First-principles data

| compound | space group | system | functional | remark | result |
|---|---|---|---|---|---|
| InBAsSb | No. 123 | - | OFR2 | - | formation energy per atom 0.68 eV/atom |
| HfV2SnS8 | P2/m | on the lattice of TiV2SnS8 | HISS | - | calculated band-gap energy 0.00 eV |
| AlGaTe2 | No. 129 | -1% biaxial strain in the (001) plane | DFT (r2SCAN) | doubtful: the k-mesh, or the interpolation on it, may be too coarse | density of states N(E) averaged over approximately EF ± 0.2 eV 0.416 states/eV per atom |
| Sr4In2C | No. 141 | - | DFT (PBEsol) | - | density of states N(E) averaged over approximately EF ± 0.4 eV 0.917 states/eV per atom |
| Ba2SrAlO | No. 123 | - | MACE-MPA-0 (machine-learned potential) | - | formation energy per atom -1.14 eV/atom |
| C12H4F4Cl2Se2 | No. 2 | -0.5% uniaxial strain along [010] | r²SCAN+D3(BJ) | doubtful | electron effective mass m* 4.92 mₑ |
| cubic perovskite barium ruthenate | - | at 12 GPa | DFT (PBEsol) | - | calculated band-gap energy 0.00 eV |
| AgCuCl6 | No. 149 | - | DFT (PBEsol) | - | density of states N(E) averaged over approximately EF ± 0.2 eV 0.942 states/eV per atom |
| beta1-trinickel silicide | - | - | r²SCAN+SOC | - | density of states N(E) averaged over approximately EF ± 0.2 eV 0.553 states/eV per atom |
| SrAg2S2 | No. 141 | +1.5% uniaxial strain along [100], other dimensions held | SevenNet-0 (machine-learned potential) | - | elastic strain energy 0.837 meV/atom; applied uniaxial stress (σ > 0 for tension) 0.710 GPa |
| MgAg2ZrSe4 | No. 82 | +2.4% biaxial strain in the (001) plane | hybrid DFT (HSE06) | - | unit-cell edge length a 6.243 Å; c lattice constant 11.50 Å; theoretical density 4.796 g/cm^3; mean nearest-neighbour distance 2.590 Å; shortest bond length from Zr to its first coordination sphere 2.543 Å; largest Zr–ligand distance in the first coordination shell 2.543 Å |
| iron antimonate (FeSbO4) | No. 109 | - | optB88-vdW | - | maximum site-projected spin moment 3.830 Bohr magnetons |